DFT results

Task: estimate the diffusion Monte Carlo on cohesion (with LDA's fixed nodes) result for anhydrite-type sodium perchlorate.
Answer: cohesive energy by diffusion Monte Carlo 2.79 eV per atom
Experimentally, NaClO4 (Cmcm) has a cohesive energy of 2.818 eV per atom.

Q: What does diffusion Monte Carlo on cohesion (with LDA's fixed nodes) give for LaHSe (P-6m2)?
A: The cohesive energy by diffusion Monte Carlo is 4.90 eV per atom.

Task: estimate the diffusion Monte Carlo on cohesion (with LDA's fixed nodes) result for 1T-Sc2CCl2.
Answer: cohesive energy by diffusion Monte Carlo 5.36 eV per atom

Task: estimate the diffusion Monte Carlo on cohesion (with LDA's fixed nodes) result for NH4HCO2 (Pc).
Answer: cohesive energy by diffusion Monte Carlo 4.07 eV per atom

Task: estimate the diffusion Monte Carlo on cohesion (with LDA's fixed nodes) result for BaMg2Sb2 (P-3m1).
Answer: cohesive energy by diffusion Monte Carlo 2.98 eV per atom

Q: What does diffusion Monte Carlo on cohesion (with LDA's fixed nodes) give for boron carbide (Cm)?
A: The cohesive energy by diffusion Monte Carlo is 6.47 eV per atom.
As measured, B4C (R-3m) has a cohesive energy of 3020 kJ/mol.

Task: estimate the diffusion Monte Carlo on cohesion (with LDA's fixed nodes) result for LiScS2 (R-3m).
Answer: cohesive energy by diffusion Monte Carlo 4.85 eV per atom

Task: estimate the diffusion Monte Carlo on cohesion (with LDA's fixed nodes) result for rhombohedral potassium iodate.
Answer: cohesive energy by diffusion Monte Carlo 3.00 eV per atom